Simulation summary

According to scalar-relativistic r²SCAN, a two-atom system of uncharged B and K in free space (lowest-lying state found, classical elastic scattering, repulsive part of the interaction, K initially at rest, vs. B lab kinetic energy) (remark: not checked against measurements) has a nuclear stopping cross section (at 128 eV) of 89.0 eV Å², a nuclear stopping cross section (at 383 eV) of 135 eV Å², a nuclear stopping cross section (at 1276 eV) of 175 eV Å² and a nuclear stopping cross section (at 3829 eV) of 195 eV Å². According to RPBE, a single Ir adatom at a B step (with a triangular microfacet), with Ti in every second site of its edge, of Ir(111) (remark: the same calculation in r2SCAN+rVV10 missed its lab check on metal adatoms; the adatom is metastable, as it's lower once it enters or rearranges the surface; the added element's arrangement is assumed) has an adsorption energy at the step's foot, from the free atom (negative if bound) of -5.781 eV. According to r²SCAN-D4//ωB97X-D3(BJ), F atom loss from gaseous SiF3I to form SiF2I (remark: not checked against measurements) has a bond dissociation energy at 0 K of 6.56 eV. According to ωB97M-V//ωB97X-D3(BJ), the gas-phase Br/N(CH3)2 exchange between TiBr4 and Al(N(CH3)2)3 yielding Ti(N(CH3)2)Br3 and Al(N(CH3)2)2Br (remark: not checked against measurements) has a reaction enthalpy at 298 K of -58.4 kJ/mol, a Gibbs energy of reaction at 100 °C and 1 bar of -72.4 kJ/mol, a Gibbs energy of reaction at 200 °C and 1 bar of -76.1 kJ/mol, a Gibbs energy of reaction at 300 °C and 1 bar of -79.7 kJ/mol and a Gibbs energy of reaction at 400 °C and 1 bar of -83.4 kJ/mol. According to optB88-vdW//r²SCAN+rVV10, the reaction AlMe3 → C3H8Al* + H* (by C-H scission; AlMe3 = trimethylaluminium) at a full inhibitor layer of acetic acid (bound by AcOH → C2H3O2* + ½ H2; 7.4 per nm²), less one molecule per cell, on bare tungsten(110) (cell footprint 1.48 nm²) (remark: not checked against measurements; the inhibitors move aside, over an unknown barrier) has a transition-state energy (relative to the separated reactants) of 0.61 eV, an activation barrier (from the adsorbed state) of 0.77 eV, a shift of the transition-state energy by the inhibitor (inhibited less uninhibited surface, each at its best site) of 1.83 eV and a reaction energy (from the separated reactants to the adsorbed products) of -0.01 eV. According to r²SCAN, a Pt_{Al} center in wurtzite aluminum nitride (charge state -3) has a Bader charge of Al (mean over 2 atoms 3.1 Å from the defect's centre) of 2.40 e, a Bader charge of N (mean over 2 atoms 3.2 Å from the defect's centre) of -2.40 e, a Bader charge of Al (one atom 3.3 Å from the defect's centre) of 2.40 e and a Bader charge of Al (one atom 3.5 Å from the defect's centre) of 2.40 e. According to LAK on r²SCAN geometries, a Zn atom (bonded to 4 O; 2.54 Å from the defect) at an O vacancy (charge +2; the missing O was bonded to 4 Zn; nearest metals Zn at 2.2 Å, Zn at 2.3 Å, Zn at 2.5 Å, Zn at 2.6 Å and Zn at 2.7 Å) in amorphous In-Ga-Zn oxide (In:Ga:Zn = 1:3:6) (remark: such values missed their lab check; a learned potential made the glass) has a quadrupole coupling C_Q of ⁶⁷Zn of 32.5 MHz. According to GGA-PBEsol, a single Co adatom on Cl-terminated Si(111) (one Cl per surface Si atom) (remark: the same calculation in r2SCAN+rVV10 missed its lab check on metal adatoms; the adatom is metastable, as it's lower once it enters or rearranges the surface; it lies within the top layers, so is no ordinary adatom) has an adsorption energy from the free atom (negative if bound) of -4.678 eV. According to DD-PBE0, an interstitial O2 molecule in amorphous In-Ga-Zn oxide (In:Ga:Zn = 4:2:3) (at a site beside a void where it rests at charge 0 as a triplet O2 molecule, with O bonded to In at 2.51 Å, In at 2.64 Å, and O bonded to no metal, Fermi level at the conduction band minimum, against O2 gas) (remark: a learned potential made the glass; not checked against measurements, and a related check on crystals missed; without dispersion; one site in one model) has a formation energy (charge 0) of 1.91 eV, a formation energy (charge -1) of 0.78 eV and a formation energy (charge -2) of 0.25 eV. According to HSE06 on r²SCAN geometries, an H atom (of a hydroxyl; nearest O at 0.976 and 2.31 Å; its O has Zn at 2.03 Å (which has 5 O), Zn at 2.10 Å (4 O), In at 2.23 Å (5 O)) at interstitial H (charge +1; as a hydroxyl; nearest metals Zn at 2.5 Å, Zn at 2.6 Å, In at 2.8 Å, Zn at 2.9 Å and Zn at 3.0 Å) in amorphous mixed oxide of indium, gallium and zinc in the atomic proportions 2:1:2 (remark: such values missed their lab check, which had only other elements; a learned potential made the glass) has a quadrupole coupling C_Q of ²H of 0.271 MHz and a field-gradient asymmetry η of 0.02. According to RPBE, the (120) twin boundary of C54-type TiSi2 (a < b < c) (remark: not checked against measurements; a lower structure may exist) has a grain boundary energy of 1.135 J/m². At the r²SCAN level, LaCu2 (space group P6/mmm) (r2SCAN structure) shows a mean Fermi velocity of 6.37 ×10⁵ m/s.